{"compound": "Ca₂Pd₂Ag", "space_group": "Immm, #71", "system": "(011)-oriented surface", "method": "r²SCAN", "work function φ [eV]": 3.0}
{"compound": "C14 Laves phase YRe₂", "system": "(101̄2)-oriented surface", "method": "r²SCAN", "work function φ [eV]": 3.3}
{"compound": "V₃Mn₂Ru", "space_group": "P4/mmm, #123", "system": "(110)-oriented surface", "method": "r²SCAN", "work function φ [eV]": 4.6}
{"compound": "Sc₃Bi₂Se", "space_group": "Fddd, #70", "system": "(010)-oriented surface", "method": "r2SCAN+rVV10", "work function φ [eV]": 3.7}
{"compound": "Zr₃GeSi", "space_group": "Cmmm, #65", "system": "(311)-oriented surface", "method": "r²SCAN", "work function φ [eV]": 3.7}
{"compound": "ThSi2-type YSi₂", "space_group": "I4₁/amd, #141", "system": "(112)-oriented surface", "method": "r2SCAN+rVV10", "work function φ [eV]": 4.1, "experiment": "YSi2 (phase not stated): work function = 3.26 eV"}
{"compound": "Nd3P2Te", "space_group": "P-3m1", "system": "(10-12) surface", "method": "r²SCAN", "work function φ [eV]": 3.1}
{"compound": "MoNi4", "space_group": "I4/m", "system": "(231) surface, no spin", "method": "r²SCAN", "work function φ [eV]": 4.8}
{"compound": "Ti3GaC2", "space_group": "P63/mmc", "system": "(10-10) surface", "method": "r²SCAN", "work function φ [eV]": 3.9}
{"compound": "Pd6InBi", "space_group": "P4/mmm", "system": "(112) surface", "method": "r²SCAN", "work function φ [eV]": 4.6}
{"compound": "Ca₃ZnO", "space_group": "Pm3̄m, #221", "system": "(210)-oriented surface", "method": "r²SCAN", "work function φ [eV]": 2.9}
{"compound": "LaSbTe", "space_group": "P4/nmm, #129", "system": "(001)-oriented surface", "method": "r²SCAN", "work function φ [eV]": 5.4}
{"compound": "Ag₃Au₃In", "space_group": "P6₃/m, #176", "system": "(0001)-oriented surface", "method": "r²SCAN", "work function φ [eV]": 4.7}
{"compound": "TiRh2Sn2", "space_group": "Pmmn", "system": "(010) surface", "method": "r²SCAN", "work function φ [eV]": 4.6}
{"compound": "AlB2-type CaGa₂", "system": "(112̄2)-oriented surface", "method": "r²SCAN", "work function φ [eV]": 3.3}
{"compound": "Co₄Pd₃", "space_group": "I4/mmm, #139", "system": "(107)-oriented surface", "method": "r²SCAN", "work function φ [eV]": 4.8}